Calculated properties

Calculations on CsNa$_2$TlCl$_4$ (P2/m) with DFT (r2SCAN) yield a V/N of 29.1 Å³ per atom.
With r2SCANh, we obtain for lutetium borate (LuBO$_3$) (Pmmn) a calculated energy band gap of 5.34 eV.